Calculated properties

* ordered Sc$_2$Se$_{1.5}$S$_{0.5}$Te (Cm): r2SCAN+rVV10 volume per atom 25.1 Å³ per atom
* Sn3GeSi10 (R3m), neutral Si vacancy (site 7 of 10), 42-atom cell: PBEsol (remark: doubtful: it relaxed to a cell whose proportions differ from the given one's by over 8%) net spin magnetic moment per cell 0.493 μB, highest spin moment of any atom 0.080 μB
* CoPt3Ni2 (C2/m), (100) surface, 12.9 Å film: rev-vdW-DF2 calculated band gap 0.00 eV
* Fe8Zn (I4/mmm), (110) surface, 11.9 Å film: PBEsol net spin moment 2.04 μB per atom
* Bi1 Ge1 Sb1 Te4 (Pm, No. 6): LDA (remark: doubtful: the gap is so narrow that the bands may be inverted) hole effective mass m$_h$* harmonically averaged over directions 0.397 m_0
* Mg5AgSn4 (P4/mmm), (110) surface, 7.0 Å film: HSE06 (remark: doubtful) electronic DOS in a window of about ±0.2 eV centered on the Fermi energy 0.424 states/eV per atom
* L12 AuCu$_3$, indium-on-copper substitution, 16.7% In-doped: LDA electronic DOS in a window of about ±0.4 eV centered on the Fermi energy 0.295 states/eV per atom
* ordered Mg$_{0.5}$Zn$_{0.5}$S$_{0.75}$Te$_{0.25}$ (P3m1), neutral fluorine interstitial defect, 32 atoms per supercell: PBEsol (remark: doubtful: the moment doesn't fit the electron count, so bands are partly filled on this k-mesh) calculated HOMO-LUMO energy gap ΔE$_{HL}$ 0.000 eV
* Mg$_3$Nb$_6$O$_{11}$ (P$\bar{3}$m1), yttrium-on-magnesium substitution (6-fold site), on 1 of 6 sublattice sites: MACE-MPA-0 (machine-learned potential) ΔE$_{sub}$ -0.56 eV
* BaPbTiNbO$_6$ (I4/mmm): HSE06 calculated band gap 0.00 eV
* Mo$_5$Pt$_4$ (I4/mmm), neutral vacancy on the platinum sublattice, 27 atoms per supercell: r2SCAN mean outward NN displacement Δr around the defect -0.014 Å, maximum displacement of a host atom from its unrelaxed position 0.104 Å
* ordered Cd$_{0.25}$Hg$_{0.75}$Se (I$\bar{4}$2m), chlorine-on-selenium substitution, on 1 of 16 sublattice sites: r2SCAN+rVV10 (remark: doubtful: it includes the strain energy of another functional's geometry) ΔE$_{sub}$ -0.34 eV
* Ba$_2$ZrGeO$_6$ (Fm$\bar{3}$m), neutral copper interstitial defect, 40 atoms per supercell: r2SCAN+D3(BJ)-ATM (remark: doubtful) net spin magnetic moment per cell 0.333 μB, highest spin moment of any atom 0.047 μB
* Cs$_2$NaFeCl$_6$ double perovskite, (110) slab, 10.9 Å thick layer: HSE06 net spin moment 0.50 μB per atom
* ordered Zr$_{0.25}$Ti$_{0.75}$Te$_2$, iodine-on-tellurium substitution (next to 3 Ti) in a sheet, on 1 of 24 sublattice sites: r2SCAN+rVV10 (remark: doubtful) net spin magnetic moment per cell 0.500 μB, highest spin moment of any atom 0.085 μB
* SrZnSbF (P4/nmm), neutral zinc interstitial, 32 atoms per supercell: LDA (remark: doubtful) net spin magnetic moment per cell 0.000 μB
* Lu$_5$ScAl$_2$N (I4mm): r2SCAN+SOC enthalpy of formation -0.66 eV/atom
* La$_3$Y$_2$Se$_6$ (C2/m), sulfur-on-selenium substitution (next to 3 Y), on 1 of 18 sublattice sites: LDA (remark: doubtful: it includes the strain energy of another functional's geometry) ΔE$_{sub}$ -0.50 eV
* Cs$_5$F$_4$Cl (C2/m): PET-MAD-S 1.6 (machine-learned potential) G$_{VRH}$ 9.13 GPa, VRH Young's modulus 23.71 GPa, Hill-averaged Poisson ratio 0.298, longitudinal acoustic velocity (polycrystalline average) 2.714 km/s, polycrystalline transverse sound velocity 1.456 km/s, Debye temperature derived from elastic moduli 155.9 K
* V$_2$MoPd, slab model of the (110) surface, about 11 Å thick, with platinum in place of the outermost palladium: r2SCAN electronic DOS in a window of about ±0.2 eV centered on the Fermi energy 1.006 states/eV per atom
* ordered MgIn$_{4.5}$Ga$_{0.5}$ (P4/mmm): PET-OMAD-S (machine-learned potential) enthalpy of formation -0.03 eV/atom
* Pt$_2$AgGa$_2$ (P4/mbm), neutral platinum antisite on the silver site, 30 atoms per supercell: HSE06 electronic DOS in a window of about ±0.4 eV centered on the Fermi energy 0.178 states/eV per atom
* Cs$_2$NiP$_2$S$_6$ (P2$_1$/c), neutral vacancy on the phosphorus sublattice, 44-atom simulation cell, with respect to the elemental phases: PBEsol (remark: doubtful) formation energy 1.67 eV
* Nb$_2$WSeS$_5$ (Cm): r2SCAN+D3(BJ) electronic DOS in a window of about ±0.4 eV centered on the Fermi energy 0.320 states/eV per atom
* Y$_8$Ge$_5$S (I$\bar{4}$), aluminum-on-germanium substitution (site 2 of 2), on 1 of 10 sublattice sites: HSEsol (remark: doubtful: the cells may differ in a second way, such as a distortion that only some of them made, so their differences needn't come from the stated change) electronic DOS in a window of about ±0.4 eV centered on the Fermi energy 0.554 states/eV per atom
* TaPdCu4 (F-43m), Pt substituting for Pd, 1 in 4: r2SCAN+SOC ΔE$_{sub}$ -0.59 eV
* V$_2$Ga (Fmmm): MS1 electronic DOS in a window of about ±0.4 eV centered on the Fermi energy 0.871 states/eV per atom
* Sr$_2$RuFeO$_6$ (C2/m), neutral vacancy on the iron sublattice, 40 atoms per supercell: HSE06 calculated maximum gap around the Fermi energy 0.636 eV, calculated HOMO-LUMO energy gap ΔE$_{HL}$ 0.636 eV, net spin magnetic moment per cell 24 μB, highest spin moment of any atom 4.129 μB
* Cs$_2$PdS$_2$ (Immm), (010) slab, 11.0 Å thick layer: r2SCAN ionisation energy 3.82 eV
* Co$_2$PtRh$_{12}$ (I4/m): HSE12s (remark: doubtful: it includes the strain energy of another functional's geometry) enthalpy of mixing ΔH$_{mix}$ from the I4/m end members PtRh$_4$ and CoRh$_4$ -50.25 meV/atom
* PtPd$_3$Al$_3$Ge (R3), neutral vacancy on the platinum sublattice, 32 atoms per supercell: r2SCAN electronic DOS in a window of about ±0.4 eV centered on the Fermi energy 0.202 states/eV per atom
* FeIr$_3$Ga$_2$ (P4/mmm), (101) slab, 5.7 Å thick layer: r2SCAN work function φ 4.59 eV